Simulation summary

With r2SCAN+rVV10//rev-vdW-DF2, we obtain for the loss of one O atom from adsorbed MoOCl2 to the Mo(110) surface, leaving MoCl2* and O* (remark: the same calculation in rev-vdW-DF2 missed its lab check; the saddle has no imaginary mode on a rigid slab) an activation barrier from the adsorbed reactant of 0.15 eV.

With harmonic transition-state theory on optB88-vdW//rev-vdW-DF2, we obtain for the surface reaction AlI3(ads) + CuCl(ads) → AlClI3(ads) + Cu(ads) on Al-terminated θ-CuAl2(001) (remark: the same calculation in rev-vdW-DF2 missed its lab check on barriers; further bonds break past the saddle) a log10 of the forward rate constant in s⁻¹ (200 °C, per site at unit coverages) of 10.6, a log10 of the forward rate constant in s⁻¹ (300 °C, per site at unit coverages) of 11.0 and a log10 of the forward rate constant in s⁻¹ (400 °C, per site at unit coverages) of 11.3.

Calculations on the HF-facilitated reaction of water with SiH3-Cl that breaks the Si–Cl bond in aqueous solution (1 M etchant, 3 more waters treated explicitly, associative channel) with r2SCAN-D4/SMD//B3LYP-D4 (remark: this method missed its lab check) yield a Gibbs energy barrier at 25 °C (largest rise from the reactants or any minimum reached first) of 27.3 kJ/mol and a log10 of the Eyring rate per bond in s⁻¹ (25 °C, 1 mol/L of etchant) of 8.0.

Calculations on the reaction Ge2H6(g) → GeH3* + GeH3* (dissociative adsorption; the two halves go to facing atoms of two dimer rows) at whichever two nearby dimer atoms give the lowest path (bare Si and bare Si) on clean Si(001)-(2×1) under −3.0% biaxial strain (slab model with a 2.22 nm² lateral cell) with r2SCAN+rVV10 (remark: a state with two lone dangling bonds may have a lower, spin-polarized form) yield a zero-point correction to the reaction energy (from the separated reactants to the product) of 0.05 eV.

With r2SCAN+rVV10, we obtain for wz-AlN:B,La with 8.33% B and 8.33% La as percentages of all cation sites (σ = 0, monodomain, single SQS configuration, Al40B4La4N48) a clamped-ion piezoelectric constant e33 of -0.49 C/m², an internal-strain part of the piezoelectric constant e33 of 2.17 C/m² and a clamped-ion elastic constant C33 of 448 GPa.

Calculations on the ligand transfer F* + Hacac → acac* + HF, which hands acac to the added Zr atom (originally bonded to 6 F) on β-ZrF4(100) with one ZrF4 adunit (periodic surface cell, 1.54 nm² in area) with r2SCAN+rVV10 (remark: a surface atom is also pulled from its site) yield a zero-point correction to the reaction energy (from the separated reactants to the separated products) of -0.10 eV.

With PBE0-D3(BJ), we obtain for gaseous GaMe2(NHEt) a Ga-C distance (centre to ligand) of 1.954 Å, a Ga-N distance (centre to ligand) of 1.818 Å, an intrinsic atomic orbital charge on the central Ga of 0.91 e and a Bader charge on the central Ga of 1.41 e.

Calculations on the reaction aniline → aniline* (which only swaps a proton with the surface) on a-HfO2 slab with 6.7 surface OH per nm² (1.19 nm² periodic slab, gas held at 10 Pa) with transition-state theory on rev-vdW-DF2//r2SCAN+rVV10 (remark: this method missed its lab check on sticking probabilities; one patch of a glass that a learned potential made; other bonds change too; the product can fall back, so it assumes a further step that takes 1 s; the saddle may be that of another motion; the step only swaps a proton, and leaves the molecule whole; with estimated vibrations) yield a log10 of the net rate per site in s⁻¹, ignoring competing reactions (150 °C) of -1.3, a log10 of the net rate per site in s⁻¹, ignoring competing reactions (250 °C) of -3.2, a log10 of the net rate per site in s⁻¹, ignoring competing reactions (350 °C) of -4.9 and a log10 of the net rate per site in s⁻¹, ignoring competing reactions (450 °C) of -6.2.